Calculated properties

According to PBEsol on HSE06 geometries, the Ge-Si pair (GeAl–SiAl) in AlN (charge -1, spin 1/2, about Cs symmetry, nucleus: Al with 4 N at 1.87 to 1.90 Å, 5.12 Å from the atom with the most spin, mean of 2 alike) (remark: this charge is never the stable one) has a quadrupole coupling eQVzz/h of ²⁷Al of 2.05 MHz and a net spin on the atom (in its Voronoi cell) of 0.006 electrons.